Simulation summary

TiZrHf₂O₂ in C2/m, #12 was studied in LAK (remark: doubtful: it includes the strain energy of another functional's geometry), where its HfTiO–HfZrO mixing energy (P2/m endmembers as reference) equals 27.69 meV atom⁻¹.